First-principles data

monoclinic C11H10AgN3O3 (space group P2/c) by r²SCAN+rVV10 -> mean Bader effective charge QB of Ag 0.62 e, mean Bader effective charge QB of C 0.17 e, mean Bader effective charge QB of O -0.58 e, mean Bader effective charge QB of N -0.58 e, mean Bader effective charge QB of H 0.09 e
monoclinic Cs2F6K3Tl (space group C2/m) by r2SCAN -> mean Bader effective charge QB of Cs 0.88 e, mean Bader effective charge QB of K 0.88 e, mean Bader effective charge QB of Tl 0.81 e, mean Bader effective charge QB of F -0.87 e
MoFeRh2 (space group I4/mmm) by r2SCAN -> mean Bader effective charge QB of Mo 0.83 e, mean Bader effective charge QB of Fe 0.44 e, mean Bader effective charge QB of Rh -0.63 e
Mg6MnCrO8 (space group P4/mmm) by r²SCAN+U -> mean Bader effective charge QB of Mg 1.75 e, mean Bader effective charge QB of Mn 1.48 e, mean Bader effective charge QB of Cr 1.39 e, mean Bader effective charge QB of O -1.67 e